Calculated properties

compound	case	functional	remark	result
Ru(10-10) with 9.8 O per nm² on its terrace	etch step *RuO + *O → RuO2(g) (the Ru is an adatom, and takes O from the terrace), 0.92 nm² cell	transition-state theory on RPBE//r²SCAN+rVV10	not checked against measurements; another form of the site takes a further ligand with no barrier; its electronic state is in doubt; r2SCAN+rVV10's magnetism here may be an artefact; the products lie above the transition state	log10 of the rate constant of crossing the barrier in s⁻¹ (25 °C) 9.3; log10 of the rate constant of crossing the barrier in s⁻¹ (250 °C) 10.9; log10 of the rate constant of crossing the barrier in s⁻¹ (600 °C) 11.7
pristine (110) facet of GaP	reaction Te(C2H5)2(g) → TeC2H5* + C2H5* (dissociative adsorption; TeC2H5 goes to the Ga atom and C2H5 to the P atom) at two bonded surface atoms (bare Ga and bare P), cell area 1.25 nm²	transition-state theory on RPBE//r²SCAN+rVV10	r2SCAN+rVV10 missed its lab check on barriers	log10 of the rate constant of crossing the barrier in s⁻¹ (from the adsorbed state, 400 °C) 1.0; log10 of the rate constant of crossing the barrier in s⁻¹ (from the adsorbed state, 550 °C) 3.4; log10 of the rate constant of crossing the barrier in s⁻¹ (from the adsorbed state, 700 °C) 5.0
GaF<sub>3</sub>(01-12) surface with one added formula unit of GaF<sub>3</sub>	ligand transfer F* + Hacac → acac* + HF, which hands acac to the added Ga atom (originally bonded to 6 F), 2.01 nm² supercell	transition-state theory on r²SCAN+rVV10	this method missed its lab check on barriers; a bond has opened before the start, over an unknown barrier; a higher saddle may lie on the way; the barrier may be largely the molecule's release from another site; the products lie above the transition state	log10 of the rate constant of crossing the barrier in s⁻¹ (from the adsorbed state, 150 °C) -4.2; log10 of the rate constant of crossing the barrier in s⁻¹ (from the adsorbed state, 250 °C) -1.0; log10 of the rate constant of crossing the barrier in s⁻¹ (from the adsorbed state, 350 °C) 1.3
α-cristobalite SiO<sub>2</sub>(101) surface with 4.9 single silanol groups/nm²	reaction O-Si(SiCl3)Cl(OH)* + H2O → O-Si(SiCl3)(OH)2* + HCl (co-reactant's ligand exchange; following O-H* + Si2Cl6 → O-Si(SiCl3)Cl2* + HCl and then O-Si(SiCl3)Cl2* + H2O → O-Si(SiCl3)Cl(OH)* + HCl; the grafted Si is bonded to one O of the surface; SiCl3 = trichlorosilyl), cell area 1.63 nm²	transition-state theory on HSE06-D3(BJ)//r²SCAN+rVV10 with a CCSD(T) cluster correction	r2SCAN+rVV10 missed its lab check on barriers; a higher saddle may lie on the way; a lower path may exist	log10 of the rate constant of crossing the barrier in s⁻¹ (from the adsorbed state, 300 °C) -0.2; log10 of the rate constant of crossing the barrier in s⁻¹ (from the adsorbed state, 400 °C) 1.5
otherwise clean InAs(110) surface	reaction In(CH3)2* → InCH3* + CH3* (decomposition of an adsorbed fragment; the group's CH3 moves to a surface In atom that is three or more bonds from its site, and its In atom bonds to a surface In atom that is bonded to its site) at two bonded surface atoms (In-CH3 and As-In(CH3)2), 1.57 nm² supercell	transition-state theory on rev-vdW-DF2//r²SCAN+rVV10	r2SCAN+rVV10 missed its lab check on barriers	log10 of the rate constant of crossing the barrier in s⁻¹ (400 °C) 7.7; log10 of the rate constant of crossing the barrier in s⁻¹ (550 °C) 8.5; log10 of the rate constant of crossing the barrier in s⁻¹ (700 °C) 9.1
bare α-Al2O3(0001)	reaction SiH(NMe2)3 → SiH(NMe2)2* + NMe2* (dissociative adsorption), 1.37 nm² cell	transition-state theory on rev-vdW-DF2//r²SCAN+rVV10	r2SCAN+rVV10 missed its lab check on barriers	log10 of the rate constant of crossing the barrier in s⁻¹ (from the adsorbed state, 100 °C) 6.7; log10 of the rate constant of crossing the barrier in s⁻¹ (from the adsorbed state, 200 °C) 8.0; log10 of the rate constant of crossing the barrier in s⁻¹ (from the adsorbed state, 300 °C) 8.8; log10 of the rate constant of crossing the barrier in s⁻¹ (from the adsorbed state, 400 °C) 9.4
AlN(10-10) terminated by Al–NH<sub>2</sub> and N–H groups (one per surface Al and N, respectively)	reaction N-H* + N-Al(NH2)2* → (N)2Al(NH2)* + NH3 (condensation; following N-H* + AlMe3 → N-AlMe2* + CH4 and then N-AlMe2* + NH3 → N-AlMe(NH2)* + CH4 and then N-AlMe(NH2)* + NH3 → N-Al(NH2)2* + CH4; the grafted Al is bonded to one N and one NH2 of the surface), cell area 0.93 nm²	transition-state theory on rev-vdW-DF2//r²SCAN+rVV10	not checked against measurements; may be largely strain; the products lie above the transition state	log10 of the rate constant of crossing the barrier in s⁻¹ (100 °C) 7.0; log10 of the rate constant of crossing the barrier in s⁻¹ (200 °C) 8.3; log10 of the rate constant of crossing the barrier in s⁻¹ (300 °C) 9.1; log10 of the rate constant of crossing the barrier in s⁻¹ (400 °C) 9.7
amorphous Si<sub>3</sub>N<sub>4</sub> slab bearing 4.3 NH<sub>2</sub> and 4.3 NH per square nanometer of surface	etch step (*N)2(*NH)Si(NH2) + HF(g) + H2O(g) → (*N)(*NH)SiF(NH2) + *NH + H2O(g) (HF breaking the Si-N back bond (to *N), with H2O as the proton's relay), Si site with initial Si-N bond lengths of 1.71, 1.71, 1.81 and 1.85 Å, cleavage of the 1.81 Å bond, 1.16 nm² surface cell	transition-state theory on RPBE//r²SCAN+rVV10	r2SCAN+rVV10 missed its lab check on barriers; a lower path may exist; its edge-sharing tetrahedra may be unusually reactive; one patch of a glass that a learned potential made; one site of one small amorphous model; the surface is metastable, as it has a lower form	log10 of the rate constant of crossing the barrier in s⁻¹ (from the adsorbed state, 25 °C) -12.0; log10 of the rate constant of crossing the barrier in s⁻¹ (from the adsorbed state, 250 °C) -1.4; log10 of the rate constant of crossing the barrier in s⁻¹ (from the adsorbed state, 600 °C) 4.3